First-principles data

[HSEsol] Au4Ag3In2 in C2/m, (100) surface, 8.8 Å film (remark: doubtful): N(E) within ~0.2 eV of E_F = 0.258 states/eV per atom
[GGA-PBEsol] BaCaTe4 in P4/nbm: G_Hill = 20.22 GPa, polycrystalline Young's modulus (Hill) = 51.36 GPa, C11 = 59.34 GPa, C12 = 39.04 GPa, C13 = 21.32 GPa, C33 = 56.49 GPa